Calculated properties

- a free-standing (110) film of 5 cation layers cut from polar orthorhombic (Pca21) ZrO2, polar axis c, bare: r2SCAN+rVV10 (remark: not checked against measurements) effective coordination number (ECoN) of cation layer 1 from the higher-vacuum-level surface 4.4, effective coordination number (ECoN) of cation layer 2 from the higher-vacuum-level surface 6.6, effective coordination number (ECoN) of cation layer 3 from the higher-vacuum-level surface 6.8, effective coordination number (ECoN) of cation layer 4 from the higher-vacuum-level surface 6.6, effective coordination number (ECoN) of cation layer 5 from the higher-vacuum-level surface 5.2
- a free-standing (111) film of 5 cation layers cut from monoclinic (P21/c) Hf0.5Zr0.5O2, Hf and Zr in alternate planes, 1×2 cell, bare: r2SCAN+rVV10 (remark: not checked against measurements) effective coordination number (ECN) in cation layer 1 from the surface, top and bottom averaged 5.55, effective coordination number (ECN) in cation layer 2 from the surface, top and bottom averaged 6.7, effective coordination number (ECN) in cation layer 3 from the surface, top and bottom averaged 6.7